{"formula": "gas-phase ligand exchange between HfF4 and SiH(CH3)3 to form HfHF3 and SiF(CH3)3", "xc": "ωB97X-D3(BJ)", "r(Hf–H) for the bond formed in the first product [Å]": 1.85, "Mayer bond order (MBO) of the newly formed Hf–H bond in the first product": 0.97, "Hirshfeld atomic charge of hafnium in product 1 [e]": 0.96, "r_Si–F (new bond in product 2) [Å]": 1.62, "Mayer bond order of the second product's new silicon–fluorine bond": 1.07, "q_Hirshfeld(Si) in product 2 [e]": 0.45}